compound	symmetry	theory	result
Cu2TeCl6	No. 148	r2SCAN+D3(BJ)	conduction-band effective mass 0.88 mₑ
CrMoNi8	No. 83	hybrid DFT (HSE06)	bulk modulus 242 GPa
Li6Cl2IBr3	P1	DFT-PBEsol	static relative permittivity 4.9
Cs3KH4O4	No. 1	DFT-PBEsol	bulk modulus 24 GPa